Calculations on In2GaAlO6 in P-6m2 (-1.5% biaxial strain in the (0001) plane) with GGA-PBE yield an E_strained − E_unstrained of 5.238 meV/atom and an average in-plane normal stress (+ tensile, − compressive) of -4.833 GPa. With GGA-PBE, we obtain for Y3LuO6 in R3 (+2.4% isotropic strain within the (0001) plane) (remark: doubtful) an E_strained − E_unstrained of 14.85 meV/atom.